crystal & symmetry & method & remark & electron band mass [m_e] \\
\hline
cubic ordered PbHf$_{0.5}$Ti$_{0.5}$O$_3$ & Fm$\bar{3}$m & mBJ & doubtful & 1.10 \\